Q: What does RPBE give for the exchange of a solute Mg atom with a neighboring Al vacancy in Al [Fm-3m, No. 225] (hop length 2.83 Å, hop vector (0, 0.5, 0.5) in units of the lattice vectors a, b, c) (remark: not checked against measurements)?
A: The migration energy Em is 0.43 eV.

Q: What does r2SCAN meta-GGA give for the vacancy-mediated La self-diffusion jump in LaSi2 [I4_1/amd, No. 141] (hop length 4.07 Å, hop vector (0, -0.5, 0.25) in units of the lattice vectors a, b, c) (remark: not checked against measurements)?
A: The migration energy Em is 3.28 eV.

Task: estimate the DFT (PBEsol) result for the exchange of a solute Ga atom with a neighboring Rh vacancy in Rh [Fm-3m, No. 225] (hop length 2.69 Å, hop vector (0, 0.5, 0.5) in units of the lattice vectors a, b, c) (remark: not checked against measurements).
Answer: migration energy Em 0.59 eV

Q: What does RPBE give for the exchange of a solute Zn atom with a neighboring Ru vacancy in Ru [P6_3/mmc, No. 194] (hop length 2.64 Å, hop vector (0.33, 0.67, 0.5) in units of the lattice vectors a, b, c) (remark: not checked against measurements)?
A: The migration energy Em is 0.81 eV.

Task: estimate the DFT (PBEsol) result for the vacancy-mediated Al self-diffusion jump in Al3Ta [I4/mmm, No. 139] (Al(2b) → Al(4d) jump, d = 2.86 Å, fractional displacement (0, -0.5, 0.25), D0_22 structure) (remark: not checked against measurements).
Answer: migration energy Em 0.80 eV and reverse migration barrier 1.26 eV

Task: estimate the RPBE result for the vacancy-mediated Hf self-diffusion jump in HfSi2 [Cmcm, No. 63] (hop length 3.66 Å, hop vector (-1, 0, 0) in units of the lattice vectors a, b, c) (remark: not checked against measurements; another atom leaves its site on the way).
Answer: migration energy Em 5.03 eV

Task: estimate the RPBE result for the jump of one host Si atom into a neighboring Si vacancy in IrSi [Pnma] (3.27 Å jump with fractional vector 0, -1, 0) (remark: not checked against measurements; the crystal distorts easily, so it may depend on the cell; may depend on the cell's size; the jump passes through an intermediate minimum).
Answer: migration energy Em 1.26 eV

Task: estimate the RPBE result for the vacancy-mediated Si self-diffusion jump in MoSi2 [I4/mmm, No. 139] (hop length 2.63 Å, hop vector (-0.5, -0.5, -0.17) in units of the lattice vectors a, b, c) (remark: not checked against measurements).
Answer: migration energy Em 0.52 eV

Q: What does RPBE give for the exchange of a solute Cr atom with a neighboring Ag vacancy in Ag [Fm-3m, No. 225] (hop length 2.9 Å, hop vector (0, 0.5, 0.5) in units of the lattice vectors a, b, c) (remark: not checked against measurements)?
A: The migration energy Em is 0.58 eV.

Q: What does RPBE give for the vacancy-mediated Co self-diffusion jump in CoSi [P2_13, No. 198] (hop length 2.7 Å, hop vector (0.21, -0.29, 0.5) in units of the lattice vectors a, b, c) (remark: not checked against measurements)?
A: The migration energy Em is 3.00 eV.

Q: What does r2SCAN meta-GGA give for the jump of one host Ti atom into a neighboring Ti vacancy in Al3Ti [I4/mmm] (3.83 Å jump with fractional vector 0, -1, 0, D022 structure) (remark: not checked against measurements; another atom leaves its site on the way)?
A: The migration energy Em is 5.79 eV.

Q: What does RPBE give for the jump of one host Y atom into a neighboring Y vacancy in YSi [Cmcm] (3.54 Å jump with fractional vector 0, 0.28, -0.5) (remark: not checked against measurements)?
A: The migration energy Em is 2.51 eV.

Q: What does DFT (PBEsol) give for the exchange of a solute Ti atom with a neighboring Ta vacancy in Ta [Im-3m, No. 229] (hop length 2.86 Å, hop vector (0.5, 0.5, 0.5) in units of the lattice vectors a, b, c) (remark: not checked against measurements)?
A: The migration energy Em is 0.53 eV.

Task: estimate the RPBE result for the vacancy-mediated Al self-diffusion jump in Re2Al [I4/mmm, No. 139] (hop length 2.98 Å, hop vector (-1, 0, 0) in units of the lattice vectors a, b, c) (remark: not checked against measurements).
Answer: migration energy Em 2.96 eV

Q: What does RPBE give for the exchange of a solute Ge atom with a neighboring Mo vacancy in Mo [Im-3m, No. 229] (hop length 2.73 Å, hop vector (0.5, 0.5, 0.5) in units of the lattice vectors a, b, c) (remark: not checked against measurements)?
A: The migration energy Em is 0.25 eV.

Q: What does DFT (PBEsol) give for the vacancy-mediated Al self-diffusion jump in Al4Ca [I4/mmm, No. 139] (Al(4d) → Al(4e) jump of 2.65 Å, vector (0, 0.5, 0.14) in fractional coordinates) (remark: not checked against measurements)?
A: The migration energy Em is 0.11 eV and the reverse migration barrier is 0.00 eV.

Task: estimate the r2SCAN meta-GGA result for the jump of one host Al atom into a neighboring Al vacancy in NiAl [Pm-3m] (2.86 Å jump with fractional vector 1, 0, 0) (remark: not checked against measurements).
Answer: migration energy Em 1.55 eV

Q: What does r2SCAN meta-GGA give for the jump of one host Si atom into a neighboring Si vacancy in VSi2 [P6222] (2.47 Å jump with fractional vector 0.33, 0.16, 0.33) (remark: not checked against measurements)?
A: The migration energy Em is 0.81 eV.

Q: What does RPBE give for the exchange of a solute Sb atom with a neighboring Nb vacancy in Nb [Im-3m, No. 229] (hop length 2.86 Å, hop vector (0.5, 0.5, 0.5) in units of the lattice vectors a, b, c) (remark: not checked against measurements)?
A: The migration energy Em is 0.68 eV.

Task: estimate the r2SCAN meta-GGA result for the exchange of a solute Ge atom with a neighboring Au vacancy in Au [Fm-3m, No. 225] (hop length 2.92 Å, hop vector (0, 0.5, 0.5) in units of the lattice vectors a, b, c) (remark: not checked against measurements).
Answer: migration energy Em 0.17 eV

Q: What does RPBE give for the vacancy-mediated Zr self-diffusion jump in Zr2Si [I4/mcm, No. 140] (hop length 2.96 Å, hop vector (-0.32, -0.32, 0) in units of the lattice vectors a, b, c) (remark: not checked against measurements; not relaxed in its magnetic state)?
A: The migration energy Em is 0.74 eV.

Q: What does RPBE give for the vacancy-mediated Ni self-diffusion jump in Ni5Al3 [Cmmm, No. 65] (2.6 Å hop from Ni 2a to Ni 4h, jump vector (0.28, 0, 0.5) in fractional coordinates, a < b) (remark: not checked against measurements)?
A: The migration energy Em is 1.66 eV and the reverse migration barrier is 1.32 eV.

Q: What does r2SCAN meta-GGA give for the jump of one host Hf atom into a neighboring Hf vacancy in HfSi [Pnma] (3.38 Å jump with fractional vector 0.15, 0.5, 0.5) (remark: not checked against measurements)?
A: The migration energy Em is 4.09 eV.